Calculated properties

Ga₂AlAs₃ (space group I4̄m2) (-2.4% (001) biaxial strain) was studied in MS2, where its E(ε) − E(0) equals 11.07 meV atom⁻¹ and its average in-plane stress (tensile positive) equals -3.331 GPa. Hg₅Se₄Te (space group R3m) (-1.5% (0001) biaxial strain) was studied in Stillinger-Weber (force field), where its E(ε) − E(0) equals 3.172 meV atom⁻¹ and its average in-plane stress (tensile positive) equals -1.164 GPa. cubic Laves phase UAl₂ (uniaxial [001] strain of +2.4%) was studied in hybrid DFT (HSE06) (remark: doubtful), where its E(ε) − E(0) equals 5.730 meV atom⁻¹ and its applied uniaxial stress (σ > 0 for tension) equals 3.966 GPa. Pt₃SSe₃Te₂ (space group Cm) (+2% (001) biaxial strain, out-of-plane dimension fixed) was studied in PET-OMat-S (machine-learned potential) (remark: doubtful: it relaxed to a cell whose proportions differ from the given one's by over 8%), where its E(ε) − E(0) equals 9.772 meV atom⁻¹ and its average in-plane stress (tensile positive) equals 3.255 GPa. tetragonal Sr₃Ru₂O₇ (-2.4% (001) biaxial strain) was studied in DFT-PBEsol (remark: doubtful), where its E(ε) − E(0) equals 3.319 meV atom⁻¹ and its average in-plane stress (tensile positive) equals -4.274 GPa. PdAu₂ (space group C2/m) (uniaxial [010] strain of -3.6%) was studied in DFT-PBEsol (remark: doubtful), where its E(ε) − E(0) equals 3.906 meV atom⁻¹. tetragonal Zn₂TiO₄ (-0.75% (001) biaxial strain) was studied in DFT-PBEsol, where its E(ε) − E(0) equals 0.780 meV atom⁻¹ and its average in-plane stress (tensile positive) equals -1.426 GPa. D022 VPt₃ (space group I4/mmm) (+1.5% (100) biaxial strain, out-of-plane dimension fixed) was studied in MEAM (force field), where its E(ε) − E(0) equals 12.12 meV atom⁻¹ and its average in-plane stress (tensile positive) equals 8.524 GPa. Within PET-OMAD-S+D3(BJ) (machine-learned potential), ZrPt₂S₆ (space group C2/m) (uniaxial [010] strain of -1.5%) (remark: doubtful: it relaxed to a cell whose proportions differ from the given one's by over 8%) is found to have an E(ε) − E(0) of 1.796 meV atom⁻¹ and an applied uniaxial stress (σ > 0 for tension) of -2.130 GPa. La₂Cu₂O₅ (space group Pbam) (-2.4% (001) biaxial strain) was studied in MACE-MPA-0 (machine-learned potential), where its E(ε) − E(0) equals 9.799 meV atom⁻¹ and its average in-plane stress (tensile positive) equals -5.403 GPa. In₂Cu₂Hf₂Se₅S (space group Pm) (uniaxial [100] strain of -3%) was studied in MACE-MPA-0 (machine-learned potential), where its E(ε) − E(0) equals 1.143 meV atom⁻¹ and its applied uniaxial stress (σ > 0 for tension) equals -0.265 GPa. Within DFT-PBEsol, Pb2SnS3 (space group Pmmn) (+1% biaxial strain in the (001) plane) is found to have an E(ε) − E(0) of 2.309 meV atom⁻¹ and an average in-plane stress (tensile positive) of 1.491 GPa. WMo₂Ni₂ (space group I4mm) (-2.4% strain along the [001] axis, no transverse cell relaxation) was studied in EAM (force field) (remark: doubtful: it relaxed to a cell whose proportions differ from the given one's by over 8%), where its E(ε) − E(0) equals 6.951 meV atom⁻¹ and its applied uniaxial stress (σ > 0 for tension) equals -6.712 GPa. Within MACE-MPA-0 (machine-learned potential), Zr₂SiC (space group P6₃/mmc) (+0.5% (0001) biaxial strain) is found to have an E(ε) − E(0) of 0.721 meV atom⁻¹ and an average in-plane stress (tensile positive) of 1.411 GPa. In3Ga4P3Sb4 (space group R3m) (+0.75% uniaxial strain along [0001]) was studied in DFT-PBEsol, where its E(ε) − E(0) equals 0.436 meV atom⁻¹ and its applied uniaxial stress (σ > 0 for tension) equals 0.749 GPa. Within DFT (r2SCAN), W₂Mo₂CrC₅ (space group Amm2) (-4.5% (001) biaxial strain) (remark: doubtful) is found to have an E(ε) − E(0) of 118.2 meV atom⁻¹.